DFT results

At the r²SCAN+rVV10 level, CuSb3Sn2 (Cc) shows an elongation of the equilibrium shape of 1.04, a flatness of the equilibrium shape of 1.02, a share of the equilibrium shape on its main form of face of 17 %, a mean surface energy of the equilibrium shape of 0.637 J/m², a formation energy of a 5 nm particle of 0.185 eV per atom and a sphericity of the equilibrium shape of 0.95.

At the r²SCAN+rVV10 level, Pd13S2 (P-1) shows an elongation of the equilibrium shape of 1.05, a flatness of the equilibrium shape of 1.073, a share of the equilibrium shape on its main form of face of 16 %, a mean surface energy of the equilibrium shape of 1.50 J/m², a formation energy of a 5 nm particle of 0.078 eV per atom and a sphericity of the equilibrium shape of 0.95.

According to r²SCAN+rVV10, Cu2HgSeSiTe3 (Cm) has an elongation of the equilibrium shape of 1.04, a flatness of the equilibrium shape of 1.13 and a share of the equilibrium shape on its main form of face of 29 %.

At the r²SCAN+rVV10 level, AgAu (R-3m) shows an elongation of the equilibrium shape of 1.05, a flatness of the equilibrium shape of 1, a mean surface energy of the equilibrium shape of 1.27 J/m², a formation energy of a 5 nm particle of 0.115 eV per atom and a sphericity of the equilibrium shape of 0.94.

At the r²SCAN+rVV10 level, BNa3S3 (C2/c) shows an elongation of the equilibrium shape of 1.33, a flatness of the equilibrium shape of 1.02, a share of the equilibrium shape on its main form of face of 32 %, a mean surface energy of the equilibrium shape of 0.392 J/m², a formation energy of a 5 nm particle of -1.065 eV per atom and a sphericity of the equilibrium shape of 0.91.

At the r²SCAN+rVV10 level, Ce2CuGe3 (P-6m2) shows an elongation of the equilibrium shape of 1, a flatness of the equilibrium shape of 1.07, a mean surface energy of the equilibrium shape of 1.15 J/m², a formation energy of a 5 nm particle of -0.485 eV per atom and a sphericity of the equilibrium shape of 0.95.

At the r²SCAN+rVV10 level, BaLi2Si (Pmmn) shows an elongation of the equilibrium shape of 1.07, a flatness of the equilibrium shape of 1.029, a share of the equilibrium shape on its main form of face of 31 %, a mean surface energy of the equilibrium shape of 0.61 J/m², a formation energy of a 5 nm particle of -0.224 eV per atom and a sphericity of the equilibrium shape of 0.93.

According to r²SCAN, Fe3Ir8 (C2/m) has an elongation of the equilibrium shape of 1.019, a flatness of the equilibrium shape of 1.01, a mean surface energy of the equilibrium shape of 2.44 J/m², a formation energy of a 5 nm particle of 0.181 eV per atom and a sphericity of the equilibrium shape of 0.91.

At the r²SCAN+rVV10 level, SbSc4Te3 (I4/mmm) shows an elongation of the equilibrium shape of 1, a flatness of the equilibrium shape of 1.1, a mean surface energy of the equilibrium shape of 0.60 J/m², a formation energy of a 5 nm particle of -1.128 eV per atom and a sphericity of the equilibrium shape of 0.83.

According to r²SCAN, CoHf2P (P21/m) has an elongation of the equilibrium shape of 1.01, a flatness of the equilibrium shape of 1.04, a share of the equilibrium shape on its main form of face of 36 %, a mean surface energy of the equilibrium shape of 1.824 J/m², a formation energy of a 5 nm particle of -0.680 eV per atom and a sphericity of the equilibrium shape of 0.90.

At the r²SCAN+rVV10 level, GaNiZn (P42/mmc) shows an elongation of the equilibrium shape of 1.11, a flatness of the equilibrium shape of 1, a share of the equilibrium shape on its main form of face of 27 %, a mean surface energy of the equilibrium shape of 1.63 J/m², a formation energy of a 5 nm particle of -0.093 eV per atom and a sphericity of the equilibrium shape of 0.96.

At the r²SCAN+rVV10 level, SSbSc3 (C2/c) shows an elongation of the equilibrium shape of 1.09, a flatness of the equilibrium shape of 1.03, a share of the equilibrium shape on its main form of face of 30 %, a mean surface energy of the equilibrium shape of 1.08 J/m², a formation energy of a 5 nm particle of -1.104 eV per atom and a sphericity of the equilibrium shape of 0.92.